monoclinic zirconia, Sc_Zr–Ti_Zr pair, charge -1, atom: Sc with 7 O at 2.06 to 2.31 Å, part of the defect
functional: PBEsol ΔSCF on r2SCAN geometries
remark: such values missed their lab check, which had only other elements
core-level Sc 2p binding-energy shift (relative to Sc on Zr's site at charge -1): 0.12 eV

monoclinic hafnium oxide, S_O–Sc_Hf pair, charge +3, on the O site with 3 Hf at 2.04 to 2.14 Å, atom: Sc with 6 O at 2.02 to 2.39 Å and 1 S at 2.48 Å, part of the defect
functional: HSE06 ΔSCF on r2SCAN geometries
remark: such values missed their lab check, which had only other elements
core-level Sc 2p binding-energy shift (relative to Sc on Hf's site at charge -1): 0.57 eV

rock-salt magnesium oxide, Sc_Mg–V_O pair, charge +1, atom: Sc with 5 O at 2.10 Å, part of the defect
functional: HSE06 ΔSCF on r2SCAN geometries
remark: such values missed their lab check, which had only other elements
core-level Sc 2p binding-energy shift (relative to Sc on Mg's site at charge +1): -0.96 eV

cubic scandium oxide [Ia-3, #206], F_O–V_O pair, charge -3, atom: Sc with 4 O at 2.06 to 2.19 Å and 1 F at 2.53 Å, 2.0 Å from the defect
functional: r2SCAN ΔSCF
remark: such values missed their lab check, which had only other elements; less sure, as charge may have moved towards the hole
core-level Sc 2p binding-energy shift (relative to the same site in the perfect crystal): -3.19 eV
core-level Sc 2p binding-energy shift (relative to the mean over Sc's sites in the perfect crystal): -3.21 eV
final-state (screening) part of the Sc 2p shift (relative to the same site in the perfect crystal): -1.71 eV